Calculations on a 2D sheet of SSe4Sn8Te3 with DFT-LDA (remark: doubtful: the cell and its end members may not have kept one structure) yield a ΔE_mix vs. isostructural 2D Sn2SSe and 2D Sn2TeSe of 0.738 meV/atom.